DFT results

When a freestanding 0.67 nm thick membrane with (111) surface orientation, made of iridium (Fm3̄m) (3-atomic-layer slab, ordered H adsorption on the top side at a coverage of 7.8 × 10¹⁴ atoms/cm²) is calculated with RPBE on rescaled r²SCAN geometries (remark: this method missed its lab check on elements' work functions), the electron work function W, mean of the top and bottom sides is 5.25 eV.
When the reaction Si-H* + MoO2Cl2 → Si-MoO2Cl* + HCl (ligand exchange on a hydrogen-ended surface) on silicon (100)-(2×1) surface, dimer dangling bonds each saturated by one H (1.18 nm² surface cell) is calculated with transition-state theory on HSE06-D3(BJ)//r²SCAN+rVV10 (remark: not checked against measurements), the log10 of the number of barrier crossings per second per free site from the gas at 1 Torr, 100 °C is -7.0, the log10 of the number of barrier crossings per second per free site from the gas at 1 Torr, 200 °C is -5.3, the log10 of the number of barrier crossings per second per free site from the gas at 1 Torr, 300 °C is -4.1, the log10 of the number of barrier crossings per second per free site from the gas at 1 Torr, 400 °C is -3.3, the log10 k (s⁻¹) for barrier crossing from the adsorbed state, 100 °C is -3.0 and the log10 k (s⁻¹) for barrier crossing from the adsorbed state, 200 °C is 0.3.
We ran PBEsol ΔSCF on r²SCAN+rVV10 geometries on an N atom (in C8H24N4Ta; bonded to 2 C and Ta; N-C 1.44 Å, N-Ta 2.07 Å) of reacted Ta(NMe2)5 (split into C8H24N4Ta (on Ru) and C2H6N (on Ru)) on pristine Ru(0001) (adsorbed at an areal density of 0.99/nm²) (remark: not checked against measurements; other products may be lower; the hole is probably overscreened in this small cell; a charge-transfer final state, so the main line may lie higher) and found that its N 1s binding energy shift relative to the average over inequivalent N atoms bonded to 2 C and Ta in gas-phase Ta(NMe2)5, with the work function of the adsorbate-free surface added is 0.28 eV.
When a rutile TiO₂/SiO₂ (001) superlattice (P21/c, 2:1 cation planes per period, zero-stress geometry, ideal rutile frame with a ≤ b, monodomain, fixed strain, 0 K) is calculated with DFT (PBEsol) (remark: the same calculation in r2SCAN+rVV10 missed its lab check; undoped rutile TiO2 comes out much too soft), the secant permittivity along the layer normal between ±1 MV/cm is 52.3, the induced dipole moment per unit volume perpendicular to the layers at 1 MV/cm is 4.54 μC/cm² and the stored energy density ∫E dP from 0 to 1 MV/cm normal to the layers is 2.26 J/cm³.
We ran DD-r²SCAN on a W interstitial (Wᵢ) in wurtzite gallium nitride (net magnetization 1 μB (q = +1), 0 μB (q = 0)) (remark: the same atoms are lower as another defect; such barriers missed their lab check, and real ones can be far lower) and found that its classical thermal barrier for electron capture from the 1D configuration-coordinate model, starting charge state +1 is 0.00 eV and its Marcus-theory energy barrier to electron capture, initial charge +1 is 0.01 eV.
We ran r²SCAN+rVV10 on one Ar atom in amorphous HfSiO4 (at one cell's bottleneck, in a ring of 3 Hf, 2 Si and 5 O atoms, centred 2.04 Å from the nearest atom of the undisturbed glass, closest contact Ar to O 2.58 Å) (remark: a learned potential made the glass) and found that its jump distance is 5.3 angstrom, its largest net atomic displacement in the glass network on barrier crossing is 0.3 angstrom, its single-jump Ea from the less stable side (coarser settings) is 1.24 eV and its energy barrier for that single jump from its lower-energy side at coarser settings is 2.07 eV.
We ran r²SCAN on r²SCAN+rVV10 geometries on reacted H2S (split into S (on Co) and 2 × H (on Co)) on pristine Co(0001) (adsorbed at an areal density of 1.19/nm²) (remark: other products may be lower) and found that its work function (WF) of the surface with the adsorbed species is 5.13 eV.
When Ce-doped t-Hf₀.₅Zr₀.₅O₂ (P42/nmc, 3.12% Ce on cation sites) (stress-free, Zr₁₆Hf₁₅CeO₆₄ SQS supercell, one configuration) is calculated with r2SCAN meta-GGA, the shortest edge length of the pseudo-cubic unit cell is 5.087 angstrom, the bpc (apc ≤ bpc ≤ cpc) is 5.088 angstrom and the long-axis lattice parameter of the pseudocubic cell is 5.223 angstrom.